Computed values

DFT (LDA) gives a neutral Sn-site vacancy in Sn$_2$Cr$_3$Se$_8$ (space group C2/m) (26-site supercell) a density of states within about 0.4 eV of the Fermi energy of 0.572 states/eV per atom, a spin polarization near E$_F$ of 45.85 %, a total spin magnetic moment of the cell of 14.47 μ_B and a largest local spin magnetic moment μ$_{spin}$ of 2.850 μ_B. DFT (LDA) gives a neutral Fe-on-Si antisite (9-fold site) in Zr$_2$FeSi$_2$ (space group C2/m) (30-site supercell) a density of states within about 0.4 eV of the Fermi energy of 0.796 states/eV per atom, a spin polarization near E$_F$ of -1.91 %, a total spin magnetic moment of the cell of 2.498 μ_B and a largest local spin magnetic moment μ$_{spin}$ of 1.769 μ_B. DFT-PBEsol gives Zr$_5$Sn$_4$ (space group P6$_3$/mcm) a density of states within about 0.4 eV of the Fermi energy of 0.595 states/eV per atom. BEEF-vdW predicts that Sc$_4$Os$_7$Ge$_6$ (space group Im$\bar{3}$m) has a density of states within about 0.4 eV of the Fermi energy of 0.733 states/eV per atom. DFT-PBEsol predicts that a neutral Co-on-Cu antisite in CoNi$_2$Cu (space group P4/mmm) (32-site supercell) has a density of states within about 0.4 eV of the Fermi energy of 1.011 states/eV per atom, a spin polarization near E$_F$ of -60.00 %, a total spin magnetic moment of the cell of 23.95 μ_B and a largest local spin magnetic moment μ$_{spin}$ of 1.763 μ_B. r2SCAN+SOC predicts that Bi replacing Sb (4-fold site) in Ca$_2$Rh$_4$InSb$_3$ (space group C222) (site fraction 1/9) has a density of states within about 0.4 eV of the Fermi energy of 0.561 states/eV per atom. DFT-r2SCAN gives a neutral Fe-site vacancy in FePtCu$_2$ (space group I$\bar{4}$m2) (32-site supercell) a density of states within about 0.4 eV of the Fermi energy of 0.502 states/eV per atom, a spin polarization near E$_F$ of -50.07 %, a total spin magnetic moment of the cell of 26.06 μ_B and a largest local spin magnetic moment μ$_{spin}$ of 3.373 μ_B. DFT-r2SCAN gives Li replacing Cr in cubic Laves phase TaCr$_2$ (with 6.25% lithium) a density of states within about 0.4 eV of the Fermi energy of 0.740 states/eV per atom. HSE06+D3(BJ) predicts that I replacing Se (site 2 of 5) in Hf$_5$S$_3$Se$_5$Te$_2$ (space group P3m1) (site fraction 1/15) has a density of states within about 0.4 eV of the Fermi energy of 0.180 states/eV per atom. DFT-PBEsol gives As substituting for Ge (site 2 of 2) in Ba4Ge2O (space group P21/m) (12.5% As) a density of states within about 0.4 eV of the Fermi energy of 0.398 states/eV per atom. OFR2 gives UCo$_4$B (space group P6/mmm) (remark: doubtful) a density of states within about 0.4 eV of the Fermi energy of 1.037 states/eV per atom, a spin polarization near E$_F$ of -37.91 % and a largest local spin magnetic moment μ$_{spin}$ of 1.744 μ_B. r2SCAN+SOC predicts that a neutral Ge-site vacancy in SrRuGe$_3$ (space group P6$_3$/mmc) (30-site supercell) (remark: doubtful: the average over energy may be far from the value at the Fermi level itself, and can even change the other way) has a density of states within about 0.4 eV of the Fermi energy of 0.358 states/eV per atom.